Simulation summary

When the reaction Ru(CO)4(g) → Ru(s) + 4 CO(g) is calculated with optB88-vdW//rev-vdW-DF2 (remark: this method missed its lab check, putting depositions too far uphill), the electronic reaction energy is 1.95 eV, the reaction free energy with each gas at 1 bar (200 °C) is -0.17 eV, the reaction free energy with each gas at 1 bar (300 °C) is -0.57 eV and the reaction free energy with each gas at 1 bar (400 °C) is -0.96 eV.
When the reaction MoO2F2(g) + (CH3)2NNH2(g) → Mo(s) + 2 HCN(g) + 2 H2O(g) + 2 HF(g) is calculated with r2SCAN+rVV10//rev-vdW-DF2 (remark: this method missed its lab check, putting depositions too far uphill), the electronic reaction energy is 3.65 eV, the reaction free energy with each gas at 1 bar (200 °C) is 0.59 eV, the reaction free energy with each gas at 1 bar (300 °C) is 0.01 eV and the reaction free energy with each gas at 1 bar (400 °C) is -0.57 eV.
We ran RPBE//rev-vdW-DF2 on the reaction RhCl(PF3)2(g) + 2 N2O(g) → Rh(s) + 2 POF3(g) + 1/2 Cl2(g) + 2 N2(g) (remark: this method missed its lab check, putting depositions too far uphill) and found that its electronic reaction energy is -4.94 eV, its reaction free energy with each gas at 1 bar (200 °C) is -5.89 eV, its reaction free energy with each gas at 1 bar (300 °C) is -6.06 eV and its reaction free energy with each gas at 1 bar (400 °C) is -6.23 eV.
We ran r2SCAN+rVV10//rev-vdW-DF2 on the reaction IrCp(CO)2(g) + 1/2 CH3CH2OH(g) → Ir(s) + CpH(g) + 1/2 CH3CHO(g) + 2 CO(g) (remark: this method missed its lab check, putting depositions too far uphill) and found that its electronic reaction energy is 1.80 eV, its reaction free energy with each gas at 1 bar (200 °C) is 0.21 eV, its reaction free energy with each gas at 1 bar (300 °C) is -0.08 eV and its reaction free energy with each gas at 1 bar (400 °C) is -0.36 eV.